First-principles data

Compound  Case  Method  Remark  ¹⁷O C_Q [MHz]
a-InGaZnO₄ model prepared by cooling at 270 K/ps  O atom (bonded to 1 In, 1 Ga and 2 Zn at 1.92 to 2.26 Å), sample 3, generated by quenching, no defect introduced  r2SCAN with semicore states  such values missed their lab check; a learned potential made the glass  -1.01